Computed values

W_S in free-standing monolayer Janus 2H-WSSe
functional: r²SCAN+rVV10 + SOC
remark: such values missed their lab check
transition level above valence band (+2/+1): -0.81 eV
transition level below conduction band (+2/+1): 2.39 eV
transition level relative to the vacuum level (+2/+1): -6.24 eV
transition level above valence band (+1/0): 0.42 eV
transition level below conduction band (+1/0): 1.16 eV
transition level relative to the vacuum level (+1/0): -5.01 eV

Mo (Im-3m), adsorbed F* on the (110) facet, stepped (5 4 -1) surface without reconstruction, 11.5 Å terraces, step edges parallel to [1-11], one F for every 8.1 Å of step, at the terrace center and 2-fold coordinated by terrace Mo
functional: r²SCAN+rVV10 on rescaled PBEsol geometries
remark: not checked against measurements
energy relative to its best terrace site: 0.09 eV

amorphous Ga-Zn oxide (Ga:Zn = 5:1), O vacancy holding one H (charge 0; as H on metal; the missing O was bonded to 2 Ga and 1 Zn; nearest metals Ga at 1.6 Å, Ga at 1.8 Å, Zn at 2.2 Å, Ga at 2.9 Å and Ga at 3.1 Å)
functional: LAK on r²SCAN geometries
remark: not checked against measurements; a learned potential made the glass; it may ionize in a larger cell; this form is never the stable one in HSE06
standard deviation of the whole ESR pattern from In, Ga and H hyperfine splittings: 128.0 mT
standard deviation of the whole ESR pattern from In, Ga and H hyperfine splittings (without the nucleus that adds most): 11.7 mT
participation ratio of the spin (as a share of a cell of about 170 atoms): 0.028

bare W(110), reaction HfCp(NMe2)3 → Hf(C5H5)(NMe2)2* + NMe2* (HfCp(NMe2)3 = (cyclopentadienyl)tris(dimethylamido)hafnium) at a full inhibitor layer of trimethoxy(phenyl)silane (bound by SiPh(OMe)3 → SiC9H13O3* + ½ H2; 1.3 per nm²), 1.48 nm² cell, gas at 10 Pa
functional: transition-state theory on optB88-vdW//r²SCAN+rVV10
remark: not checked against measurements; from a constrained structure, not a true saddle; the final products' energy is unknown; with estimated vibrations
log10 of the net rate per site in s⁻¹, ignoring competing reactions (150 °C): -34.9
log10 of the net rate per site in s⁻¹, ignoring competing reactions (250 °C): -29.1
log10 of the net rate per site in s⁻¹, ignoring competing reactions (350 °C): -25.5

a-Al2O3 with an OH site density of 7.2 sites/nm², reaction InMe3 → InC2H6* + CH3* (InMe3 = trimethylindium), slab cell with a surface area of 1.11 nm²
functional: rev-vdW-DF2//r²SCAN+rVV10
remark: not checked against measurements; one patch of a glass that a learned potential made; the slab has a lower form
reaction energy (from the separated reactants to the adsorbed products, with the surface annealed): -1.22 eV

amorphous InGaZnO4 (a-InGaZnO4), In atom (neighbours O at 2.11, 2.14, 2.17, 2.20 and 2.26 Å; nearest metal In at 3.22 Å; 4.85 Å from the defect) at an O vacancy (charge +1; the missing O was bonded to 2 In, 1 Ga and 1 Zn; nearest metals Ga at 1.7 Å, In at 2.4 Å, Zn at 2.6 Å, In at 2.8 Å and Zn at 3.2 Å)
functional: HSE06 on r²SCAN geometries
remark: a learned potential made the glass; this form is never the stable one in HSE06
net s spin on the atom (in its PAW sphere): 0.004 electrons
net p spin on the atom (in its PAW sphere): 0.002 electrons
net d spin on the atom (in its PAW sphere): 0.000 electrons

β-Ga2O3, V_Ga defect, charge 0, spin 1/2, on the Ga site with 4 O at a mean 1.84 Å, about C1 symmetry, nucleus: Ga with 4 O at 1.80 to 1.99 Å, 2.76 Å from the atom with the most spin
functional: PBEsol on HSE06 geometries
remark: this charge is never the stable one
quadrupole coupling eQVzz/h of ⁶⁹Ga: 46.8 MHz
net spin on the atom (in its Voronoi cell): 0.000 electrons

cubic In2O3, Sn_In defect, In position of site symmetry S6, defect charge +1, electron-phonon scattering not included
functional: HSE06 (partly with r²SCAN force constants) + T-matrix and Boltzmann transport
remark: the same calculation in r2SCAN missed its lab check on dopants that give free carriers; the defect's scattering is probably a little low
lattice thermal conductivity at 300 K (1e17 defects/cm³): 12.8 W/(m K)
lattice thermal conductivity at 300 K (1e18 defects/cm³): 12.8 W/(m K)
lattice thermal conductivity at 300 K (1e19 defects/cm³): 12.7 W/(m K)
lattice thermal conductivity at 300 K (1e20 defects/cm³): 12.6 W/(m K)
lattice thermal conductivity at 300 K (1e21 defects/cm³): 11.6 W/(m K)

gas-phase reaction Nb(NEt2)5 → Nb(NHEt)(NEt2)4 + C2H4
functional: r²SCAN-D4//PBE0-D3(BJ)
remark: not checked against measurements
activation enthalpy at 298 K (one step): 255.7 kJ/mol

near-surface N out-diffusion in Rh(100), 1.7 N atoms/nm², from the most stable subsurface site within 2.15 Å of the surface to the most stable surface site
functional: r²SCAN+rVV10 + harmonic transition-state theory on rescaled rev-vdW-DF2 geometries and vibrations
log10 of the rate constant in s⁻¹ (200 °C): 12.2
log10 of the rate constant in s⁻¹ (300 °C): 12.3
log10 of the rate constant in s⁻¹ (400 °C): 12.5

product complex for the gas-phase ligand-exchange reaction Al(C2H5)3 + BH3 → AlH(C2H5)2 + BH2CH2CH3, in the singlet electronic state
functional: ωB97X-D3(BJ)
B-C distance (bond that the reaction forms): 1.60 Å
B-C Mayer bond order (bond that the reaction forms): 1.11

adsorbate-free Ru(0001), Si atom (in SiH; bonded to H, and to 3 Ru of the surface) of the adsorbed product of the step SiH3* → SiH2* + H* (earlier: SiH4 dissociates at its bond to H), coverage = 0.99/nm2
functional: PBEsol ΔSCF on r²SCAN+rVV10 geometries
remark: its lab check passed, but had no case like this; the product may have lower forms
core-level Si 2p3/2 binding energy (from the Fermi level, calibrated to one measured line): 99.01 eV